Simulation summary

Cu4NaO12Te2Tl3 (C2/m, No. 12), silver-for-copper substitution (AgCu), 1-in-8 replacement; DFT (r2SCAN) (remark: not the ground state); lattice parameter a: 13.01 angstrom; unit cell dimension b: 9.454 angstrom; lattice parameter c: 5.279 angstrom; avg. dopant–NN distance (4 neighbors): 2.156 angstrom; relative change in volume per atom: 1.698 %
ordered Si0.5Ge0.5 (Imm2, No. 44); DFT (r2SCAN); lattice parameter a: 7.842 angstrom; unit cell dimension b: 7.845 angstrom; lattice parameter c: 11.09 angstrom
SnZnSSe, In substituting for Zn in a sheet, 1 in 9; DFT (r2SCAN); lattice parameter a: 3.890 angstrom; thickness excluding van der Waals radii: 5.223 angstrom; avg. dopant–NN distance (3 neighbors): 2.498 angstrom; change in the in-plane area per atom: 0.706 %
Ba2V2O7 (barium divanadate) (C2/m, No. 12); DFT (r2SCAN); lattice parameter a: 8.006 angstrom; unit cell dimension b: 10.13 angstrom; lattice parameter c: 5.051 angstrom
Ga4InTe7 (Pmn21, No. 31), silicon-for-gallium substitution (SiGa) (site 2 of 2), 1-in-8 replacement; DFT (r2SCAN); lattice parameter a: 16.99 angstrom; unit cell dimension b: 7.076 angstrom; lattice parameter c: 6.841 angstrom; avg. dopant–NN distance (4 neighbors): 2.538 angstrom; relative change in volume per atom: -1.562 %
Ag2CuTiS4 (I-42m), Sc substituting for Ti, 1 in 4; DFT (r2SCAN); lattice parameter a: 5.481 angstrom; lattice parameter c: 11.38 angstrom; avg. dopant–NN distance (4 neighbors): 2.437 angstrom; relative change in volume per atom: 1.000 %
Co8MoNbW2 (P-4m2, No. 115); DFT (r2SCAN); lattice parameter a: 4.732 angstrom; lattice parameter c: 6.705 angstrom
BaCu2GaS4 (I-42m, No. 121); DFT (r2SCAN); lattice parameter a: 6.405 angstrom; lattice parameter c: 8.227 angstrom